Simulation summary

With r²SCAN+SOC, we obtain for Rb<sub>5</sub>NbS<sub>4</sub>Cl<sub>2</sub> [Amm2, no. 38] a spin splitting ΔE<sub>VB</sub> of 2 meV and a spin splitting Δ<sub>CB</sub> of 0.00 meV. With r²SCAN+U shifted to the HSE06 gap, we obtain for Tb<sub>2</sub>Co(SO<sub>4</sub>)<sub>2</sub>(TeO<sub>3</sub>)<sub>2</sub> [P-1, no. 2] a RI (long-wavelength limit) of 1.82, an optical dielectric constant of 3.30, a refractive index at a wavelength of 589 nm of 1.84, a birefringence in the long-wavelength limit of 0.083, an optical birefringence at 589 nm of 0.092 and a ν<sub>d</sub> of 44. Calculations on Ti<sub>5</sub>WCo<sub>4</sub> [P4/mmm, no. 123] with r²SCAN yield a magnetization M of 0.3 μB/atom. Calculations on CaPtCuGe2 [I-4m2] with r²SCAN yield an interband contribution to ε<sub>2</sub> at 3 eV of 11 and an interband contribution to ε<sub>2</sub> at 5 eV of 6.7. Calculations on Ca<sub>3</sub>Fe<sub>2</sub>Sn<sub>7</sub> [Cmmm, no. 65] with r²SCAN yield a density of states at the Fermi level with spin-orbit coupling of 0.52 per eV per atom. Calculations on KNiGa2(PO4)3·2H2O [C2/c] with r²SCAN+U yield a 300 K effective density of valence-band states N<sub>V</sub> of 1.7e+20 cm⁻³, an energy separation to the next valence band of the same spin of 0.00 eV and a depth of the opposite-spin valence-band top below the VBM of 0.14 eV. Calculations on MnPt3Zn2 [P4/mmm] with r²SCAN yield a plasma frequency of 4.51 eV, a √⟨v_F²⟩ of 6.85 ×10⁵ m/s, a bulk resistivity × electron mean free path of 17.7 ×10⁻¹⁶ Ω m², a minimum plasma energy ħω_p of 4.05 eV, a maximum plasma energy ħω_p of 5.32 eV and a resistivity–mean free path product along the best axis of 13.4 ×10⁻¹⁶ Ω m². Calculations on Bi₂IrSc₅ [Pnma] with r²SCAN yield an electric field gradient (EFG) V<sub>zz</sub> at bismuth nuclei of -11.8 ×10²¹ V/m², a (V<sub>xx</sub> − V<sub>yy</sub>)/V<sub>zz</sub> at the Bi site of 0.92, an abs(C<sub>Q</sub>) for Bi of 120 MHz and a highest nuclear quadrupole resonance frequency of bismuth of 18.6 MHz.